Computed values

orthorhombic iridium monosilicide(0 0 1) surface, 6.3 Å thin film by GGA-PBEsol → electronic density of states near the Fermi level (within about 0.2 eV) 0.435 states/eV per atom
Ga2Sc3YN6 (space group Pmm2, No. 25) by SCAN → calculated energy band gap 1.3 eV
GeSiO4(0 1 0) surface (space group P2_12_12, No. 18), 7.0 Å thin film by HSE06 → EA 4.0 eV
KCsF2 (space group P4/mmm, No. 123) by RPBE (remark: doubtful: it includes the strain energy of another functional's geometry) → ΔEf -2.5 eV/atom